DFT results

compound & symmetry & method & εs & lab value \\
\hline
monoclinic Co(IO3)2 & P21, no. 4 & r2SCAN and HSE06 & 8 & - \\
orthorhombic Ag3(NO3)2(N3) & Cmc21, no. 36 & r2SCAN & 8 & - \\
trigonal CdZnSe2 & P3m1, no. 156 & r2SCAN and r2SCAN+rVV10 & 10 & - \\
CaMgGe2O6 & C2/c & r2SCAN & 9 & - \\
CdO & P63/mmc & r2SCAN & 13 & CdO (cubic, Fm-3m): static permittivity 21.9 \\
rhombohedral CaLaAsTe & R3m, no. 160 & r2SCAN and r2SCAN+rVV10 & 17 & - \\
C16H8Cl2N6NiO4 & P-1 & r2SCAN+rVV10 and HSE06 & 4 & - \\
RuSiP3O11 & R-3c & r2SCAN and HSE06 & 5 & - \\